DFT results

the product complex of the gas-phase protolysis MgCp2 + HCOOH → Mg(HCOO)Cp + CpH (in the singlet electronic state) was studied in ωB97X-D3(BJ), where its scissile Mg–C bond distance equals 2.79 angstrom, its Mayer bond order (MBO) of the Mg–C bond cleaved during the reaction equals 0.23, its scissile H–O bond distance equals 2.61 angstrom, its Mayer bond order (MBO) of the H–O bond cleaved during the reaction equals 0.00, its d(Mg–O) for the bond formed by the reaction equals 2.05 angstrom and its Mayer bond order (MBO) of the Mg–O bond created during the reaction equals 0.89.
Within ωB97X-D3(BJ), gaseous MgCp(NHtBu)⁺ (doublet, cation of: (tert-butylamido)(cyclopentadienyl)magnesium) is found to have a centre-to-ligand Mg–C distance of 2.251 angstrom, a r(Mg-N) of 2.053 angstrom and a ∠Cp–Mg–N of 172 °.